Calculated properties

Calculations on molybdenum disilicide (MoSi$_{2}$) (P4/mmm) with LDA yield a lowest q = 0 optical phonon frequency ν$_{opt}$ (minus sign if imaginary) of 215.8 1/cm.

With r2SCAN, we obtain for Ge$_{2}$N$_{2}$O (Cmc2$_{1}$) (+0.8% biaxial strain parallel to (001)) a lowest q = 0 optical phonon frequency ν$_{opt}$ (minus sign if imaginary) of 144.4 1/cm, a relative permittivity ε$_{r}$ (electronic contribution, averaged over directions) of 3.829 and a static refractive index n(0) averaged over directions of 1.957. In experiments on Ge2N2O (phase not stated), the refractive index is 1.8 (film, GeO2 layer nitrided by long ammonia anneal).